Simulation summary

| formula | symmetry | case | theory | calculated VBM–CBM gap [eV] |
|---|---|---|---|---|
| YSI | Pmmn, #59 | 2D sheet, 2-layer stack | mTASK | 4.3 |
| Sr2SeBr2 | R-3m, #166 | 2D sheet, 3-layer stack | HSE12 | 4.8 |